Calculated properties

* Nb4Na2O11 [#12], Na-site Cu (CuNa), 1 of 4 replaced: DFT-r2SCAN ΔE_sub 3.40 eV
* In2Bi [P-6m2], (11-20) surface, 10.9 Å film: DFT-PBEsol vacuum work function 4.08 eV
* SnInAg5Sb [#25], neutral Sn on the In site (SnIn), 32 atoms per supercell: DFT (LDA) DOS within ~0.4 eV of E_F 0.314 states/eV per atom
* ordered AlP0.5As0.5 [#156], neutral As vacancy (VAs), 36 atoms per supercell: DFT-PBE computed largest E_g near the Fermi energy 0.941 eV, computed E_gap (HOMO-LUMO) 0.000 eV
* B1 AlN: DFT-r2SCAN computed bandgap energy 5.44 eV [measured: AlN (wurtzite, P63mc): band gap 6.2 eV (298 K)]
* Ag5CuSn2 [Pm], In substituting for Sn (site 2 of 2), 1 in 8: DFT-PBEsol lattice parameter along the a axis 5.022 Å, b 4.674 Å, unit cell dimension c 5.941 Å, ⟨d⟩ from the doped site to its 12 NNs 2.906 Å, lattice volume change on a per-atom basis -0.315 %
* SnMn2W [#225], (1 1 0) surface, film 8.6 angstroms in thickness: DFT-r2SCAN (remark: doubtful) vacuum work function 4.54 eV
* Pd2CoHf3Ge3 [#38], (0 1 0) surface, film 5.9 angstroms in thickness: DFT (LDA) DOS within ~0.2 eV of E_F 0.755 states/eV per atom
* Mg2SiGeAs4 [I-4]: SevenNet-0 (machine-learned potential) arithmetic mean of the Voigt and Reuss shear moduli 16.88 GPa, aggregate Young's modulus Y (VRH) 45.78 GPa, highest Gamma-point phonon wavenumber of the calculated cell 337.3 1/cm, ΔH_mix relative to MgGeAs2 (I-42d) and MgSiAs2 (I-42d) 1.029 meV atom⁻¹, VRH Poisson's ratio 0.356, polycrystalline longitudinal sound velocity 4.480 km/s
* Ga3In2As4Sb [#160], (11-20) surface, film 6.3 angstroms in thickness: DFT-PBEsol electron affinity 4.68 eV
* W3Nb2 [#12], (1 1 0) surface, film 8.5 angstroms in thickness: DFT-PBEsol DOS within ~0.2 eV of E_F 0.694 states/eV per atom
* B11 CuTi, (1 0 1) surface, film 8.3 angstroms in thickness: DFT-PBEsol DOS within ~0.2 eV of E_F 1.046 states/eV per atom